Computed values

Within hybrid DFT (HSE06), a silicon-on-carbon antisite defect in 4H-SiC (4H polytype, charge +1, spin 1/2, on the quasi-cubic site of C, about C1 symmetry, nucleus: Si with 4 Si at 2.16 to 2.22 Å, part of the defect and with the most spin) (remark: the isotropic part lacks core polarization) is found to have an eigenvalue of A(²⁹Si) closest to zero of 40.2 MHz, a middle principal silicon-29 HFC value by magnitude of 42.8 MHz and a largest-magnitude principal value of the ²⁹Si hyperfine tensor of -88.5 MHz.
A molybdenum atom occupying a zirconium lattice site in ZrO2 in Pca2_1, No. 29 was studied in DFT (r2SCAN), where its Bader charge of the Mo atom in charge state -4 equals 0.98 e.
gaseous Al(CH3)2Cp (10 Pa in N2 diluent (100 Pa)) was studied in unimolecular rate theory on PBE0-D3(BJ) (remark: the same calculation in ωB97M-V missed its lab check on main-group rates), where its decadic logarithm of the maximum total rate coefficient for single-step unimolecular decomposition in s⁻¹ at 100 °C equals -24.8, its decadic logarithm of the maximum total rate coefficient for single-step unimolecular decomposition in s⁻¹ at 200 °C equals -15.9, its decadic logarithm of the maximum total rate coefficient for single-step unimolecular decomposition in s⁻¹ at 300 °C equals -9.8, its decadic logarithm of the maximum total rate coefficient for single-step unimolecular decomposition in s⁻¹ at 400 °C equals -5.5 and its temperature where the upper bound to the summed rate of one-step unimolecular decomposition pathways equals 0.01 s⁻¹ equals 510 °C.
Within PBEsol on HSE06 geometries, a Si dangling bond (backed by three Si, a model of the Pb1 centre) with added Cl (charge 0; at the interface; nearest its centre are Cl at 1.0 Å, Si at 1.0 Å and Si at 2.7 Å) in a stack of SiO2 on Si(001) (remark: atoms' shifts narrowly missed their lab check; one small model of the interface) is found to have a defect-induced initial-state Si 2p CLS of a single atom at 1.0 Å from the centre of the defect of 0.67 eV, a defect-induced initial-state Si 2p CLS of a single atom at 2.7 Å from the centre of the defect of -0.10 eV, a defect-induced initial-state Si 2p CLS of a single atom at 2.9 Å from the centre of the defect of 0.01 eV, a defect-induced initial-state Si 2p CLS of a single atom at 3.0 Å from the centre of the defect of 0.03 eV, a mean defect-induced chemical shift of the oxygen 1s binding energy (initial state, 2 atoms at 3.4 Å from the defect centre) of -0.07 eV and a defect-induced initial-state O 1s binding-energy shift for one atom 3.5 Å from the defect center (lower-valued of 2 site types at that distance) of -0.01 eV.
Within LAK on r2SCAN geometries, a Ga atom (bonded to 4 O; 3.72 Å from the defect) at an O vacancy (charge 0; the missing O was bonded to 2 In and 1 Ga; nearest metals In at 1.4 Å, Ga at 1.7 Å, In at 2.2 Å, Ga at 3.7 Å and Ga at 3.7 Å) in amorphous InGaZnO4 (remark: such values missed their lab check; a learned potential made the glass) is found to have a C_Q(⁷¹Ga) of 9.3 MHz.
Interstitial ruthenium in sapphire (Al2O3) (M_tot = 2 μ_B at q = 0, M_tot = 1 μ_B at q = -1) was studied in DD-r2SCAN (remark: the spin is unsure; one charge is never the lowest (negative U)), where its configuration coordinate displacement ΔQ for the 0/-1 transition equals 11.50 amu^½ Å and its peak atomic displacement for the 0/-1 charge-state pair equals 0.98 Å.
An arsenic atom occupying an aluminum lattice site in w-AlN (charge -1, spin 1/2, about Cs symmetry, nucleus: As with 2 N at 1.95 Å, part of the defect and with the most spin) was studied in hybrid DFT (HSE06) (remark: this charge is never the stable one; the isotropic part lacks core polarization; in a test radical the isotropic part was over 25% off the all-electron value), where its ⁷⁵As isotropic hyperfine coupling constant a_iso equals 148 MHz and its ⁷⁵As anisotropic HFCC (A∥ − A_iso)/2 equals 201 MHz.
Within transition-state theory on rev-vdW-DF2//r2SCAN+rVV10, the reaction O-H* + SiMe3(NMe2) → O-SiMe3* + HNMe2 (SiMe3(NMe2) = (dimethylamino)trimethylsilane) on hydroxylated α-cristobalite SiO2(101) (4.9 single silanols/nm²) (1.63 nm² slab cell, gas phase at 10 Pa) (remark: this method missed its lab check on sticking probabilities) is found to have an Arrhenius activation energy Ea with the adsorbed state as initial state, T = 250 °C of 0.71 eV, a log10 of the rate constant from the adsorbed state in s⁻¹ at 250 °C of 4.6, a log10(k_−1/s⁻¹) for the reverse step at 250 °C of 3.8 and a base-10 logarithm of the reactive sticking coefficient, 250 °C of -5.0.
The etch step (*Si)2(*SiH)SnF + HF(g) + H2O(g) → (*Si)2SnF2 + *SiH2 + H2O(g) (HF breaking the Sn-Si dimer bond, with H2O as the proton's relay; Sn in place of the reacting Si atom) on (100) silicon with a 2×1 dimer reconstruction and every dimer atom singly H-terminated (A_cell = 1.18 nm²) was studied in r2SCAN+rVV10 (remark: its k-points omit Γ, so the gap may be too wide), where its highest occupied level of the slab relative to the vacuum level before reaction equals -5.59 eV, its position of the slab's lowest empty level prior to reaction, with the vacuum level set to zero equals -3.97 eV and its E_HOMO of the reacted slab (E_vac = 0, any gas product removed) equals -5.71 eV.
Within HSE06 ΔSCF on r2SCAN+rVV10 geometries, a Ti atom (in C6H18N3Ti; bonded to 3 N, and to 3 O of the surface) of the adsorbed product of the step O-H* + Ti(NMe2)4 → O-Ti(NMe2)3* + HNMe2 on amorphous Ta2O5 with 4.7 OH groups/nm² (surface concentration Γ = 0.79 nm⁻²) (remark: its lab check passed, but had no case like this; one small patch, and a learned potential made the glass; the surface is metastable, as it has a lower form; its calibration, in a metal, may not carry over; the product may have lower forms; less sure for a transition metal in a compound) is found to have a binding energy Eb of the titanium 2p3/2 level with respect to the vacuum level of the surface without adsorbates (calibrated to one measured line) of 461.13 eV.
Within ωB97M-V without VV10//ωB97X-D3(BJ), gaseous HfCpH (name: (cyclopentadienyl)hydridohafnium) (remark: not checked against measurements; a ground state's spin is unsure; spin-contaminated; a structure keeps a stray imaginary mode) is found to have an electronic contribution to the mean static polarizability of 16.9 Å^3.
the gas-phase reaction SiH3(NCO) → SiH2 + HNCO was studied in transition-state theory on PBE0-D3(BJ) (remark: not checked against measurements; the saddle lies below the separated products), where its common logarithm of the unimolecular rate coefficient in the high-pressure limit (s⁻¹), 200 °C equals -21.5, its common logarithm of the unimolecular rate coefficient in the high-pressure limit (s⁻¹), 300 °C equals -15.3 and its common logarithm of the unimolecular rate coefficient in the high-pressure limit (s⁻¹), 400 °C equals -10.9.